GGA-PBEsol predicts that RuCoNiSi₆ (P3m1) (at 3 GPa) has a mean density of states in a window of roughly ±0.2 eV centred on EF of 0.337 states/eV per atom.

GGA-PBEsol gives Ta3Sb2 (R-3m) a mean density of states in a window of roughly ±0.2 eV centred on EF of 0.602 states/eV per atom.

PBE+D2 predicts that Ni₂GeSi (Pmm2) (uniaxial [100] strain of +2%, laterally clamped) has a mean density of states in a window of roughly ±0.2 eV centred on EF of 0.328 states/eV per atom and a ⟨vF⟩ of 5.722 10⁵ m/s.

MS2 predicts that ZrNb₂RuSi₄ (Pm) has a mean density of states in a window of roughly ±0.2 eV centred on EF of 0.565 states/eV per atom.

DFT-LDA gives TiPtSi4 (R-3m) a mean density of states in a window of roughly ±0.2 eV centred on EF of 0.356 states/eV per atom.

GGA-PBEsol predicts that Y₂PTe₂Se (P3̄m1) has a mean density of states in a window of roughly ±0.2 eV centred on EF of 1.167 states/eV per atom.

LAK gives MnRu₃Pt₂Pd₂ (Pmmm) (remark: not the ground state; doubtful) a mean density of states in a window of roughly ±0.2 eV centred on EF of 0.903 states/eV per atom, a spin polarization near the Fermi level of 41.85 % and a largest local magnetic moment (spin contribution) of 3.535 μB.

DFT-LDA predicts that V₂S₅ (I4/mmm) (at 1.5 GPa) has a mean density of states in a window of roughly ±0.2 eV centred on EF of 0.661 states/eV per atom.

PBE+SOC gives Cu a mean density of states in a window of roughly ±0.2 eV centred on EF of 0.312 states/eV per atom and a ⟨vF⟩ of 10.75 10⁵ m/s.

DFT-LDA gives Pb2ZrNbO6 (P4/mmm) (at 12 GPa) a mean density of states in a window of roughly ±0.2 eV centred on EF of 0.417 states/eV per atom.

vdW-DF-C09 predicts that Fe₃In₂ (R3̄m) (-0.5% (0001) biaxial strain) has a mean density of states in a window of roughly ±0.2 eV centred on EF of 0.861 states/eV per atom, a spin polarization near the Fermi level of -47.22 % and a largest local magnetic moment (spin contribution) of 1.997 μB.

GGA-PBEsol predicts that Sn₂GeGa (Cm) (fixed Sn₂GeSi cell) has a mean density of states in a window of roughly ±0.2 eV centred on EF of 0.429 states/eV per atom and a ⟨vF⟩ of 9.757 10⁵ m/s.

GGA-PBEsol gives PtPdSi₂ (Pmn2₁) (uniaxial [010] strain of +3%, laterally clamped) a mean density of states in a window of roughly ±0.2 eV centred on EF of 0.241 states/eV per atom, a total energy per atom referenced to zero strain of 10.61 meV/atom and an applied uniaxial stress (σ > 0 for tension) of 7.415 GPa.

r2SCAN meta-GGA gives Zr₂S₃Te (P3m1) (-3% (0001) biaxial strain) a mean density of states in a window of roughly ±0.2 eV centred on EF of 0.501 states/eV per atom.

r2SCAN meta-GGA predicts that Heusler Rh2CuSn (Fm-3m) (+1.2% biaxial strain in the (001) plane) has a mean density of states in a window of roughly ±0.2 eV centred on EF of 0.369 states/eV per atom, a ⟨vF⟩ of 5.509 10⁵ m/s, a total energy per atom referenced to zero strain of 2.338 meV/atom and a mean in-plane normal stress in the tension-positive convention of 2.317 GPa.

GGA-PBE gives PtNi₅Si₃ (Amm2) (+2.4% (001) biaxial strain) a mean density of states in a window of roughly ±0.2 eV centred on EF of 0.261 states/eV per atom.

GGA-PBE gives rutile NbO₂ (P4₂/mnm) a mean density of states in a window of roughly ±0.2 eV centred on EF of 0.532 states/eV per atom.

GGA-PBEsol predicts that PtSn₄ (Ccce) (+1% (001) biaxial strain) has a mean density of states in a window of roughly ±0.2 eV centred on EF of 0.342 states/eV per atom, a total energy per atom referenced to zero strain of 1.658 meV/atom and a mean in-plane normal stress in the tension-positive convention of 1.226 GPa.

GGA-PBE gives SnSi₂CGe₂ (Imm2) (+2.4% (010) biaxial strain) a mean density of states in a window of roughly ±0.2 eV centred on EF of 0.022 states/eV per atom, a total energy per atom referenced to zero strain of 12.42 meV/atom and a mean in-plane normal stress in the tension-positive convention of 4.147 GPa.

MS2 predicts that AuSbS2 (R-3m) has a mean density of states in a window of roughly ±0.2 eV centred on EF of 0.278 states/eV per atom and a ⟨vF⟩ of 6.949 10⁵ m/s.

revPBE gives In₂AlNAs₂ (P3m1) a mean density of states in a window of roughly ±0.2 eV centred on EF of 0.117 states/eV per atom.

Measurements on Pd (Fm-3m) find a shear modulus of 48 GPa (polycrystal, 298 K) and a Young's modulus of 117 GPa (99.5% purity). GGA-PBE predicts that hexagonal close-packed Pd has a mean density of states in a window of roughly ±0.2 eV centred on EF of 2.421 states/eV per atom, a Voigt–Reuss–Hill shear modulus of 34.85 GPa, an aggregate Young's modulus Y (VRH) of 97.74 GPa, an elastic stiffness constant C11 of 223.0 GPa, an elastic stiffness constant C12 of 160.2 GPa and an elastic stiffness constant C13 of 121.5 GPa.

r2SCAN meta-GGA predicts that TaMoW2 (Pmmm) has a mean density of states in a window of roughly ±0.2 eV centred on EF of 0.376 states/eV per atom and a ⟨vF⟩ of 7.721 10⁵ m/s.

GGA-PBE gives Ni₄SiGe₃ (Pm) (-0.8% (100) biaxial strain) a mean density of states in a window of roughly ±0.2 eV centred on EF of 0.288 states/eV per atom.

LAK predicts that WN (P6₃/mmc) has a mean density of states in a window of roughly ±0.2 eV centred on EF of 0.289 states/eV per atom.

GGA-PBEsol gives Y2AlSi2 (Immm) a mean density of states in a window of roughly ±0.2 eV centred on EF of 0.472 states/eV per atom.

r2SCAN meta-GGA predicts that InGa₂N₂As (P3m1) has a mean density of states in a window of roughly ±0.2 eV centred on EF of 0.097 states/eV per atom.

GGA-PBEsol gives PtNiSi2 (Pmc21) (on the lattice of PtPdSi2) a mean density of states in a window of roughly ±0.2 eV centred on EF of 0.292 states/eV per atom.

r2SCAN meta-GGA predicts that WMo₂Al (Ama2) (uniaxial [001] strain of +2.4%, laterally clamped) has a mean density of states in a window of roughly ±0.2 eV centred on EF of 0.439 states/eV per atom, a total energy per atom referenced to zero strain of 10.41 meV/atom and an applied uniaxial stress (σ > 0 for tension) of 9.130 GPa.

LAK gives TiWRuAl₂ (I4mm) a mean density of states in a window of roughly ±0.2 eV centred on EF of 0.627 states/eV per atom.

GGA-PBEsol gives a sheet of IrAsI a mean density of states in a window of roughly ±0.2 eV centred on EF of 0.847 states/eV per atom.

GGA-PBEsol gives CrB-type NiB (-0.75% uniaxial deformation along [001]) a mean density of states in a window of roughly ±0.2 eV centred on EF of 0.280 states/eV per atom, a ⟨vF⟩ of 4.759 10⁵ m/s, a total energy per atom referenced to zero strain of 0.401 meV/atom and an applied uniaxial stress (σ > 0 for tension) of -2.073 GPa.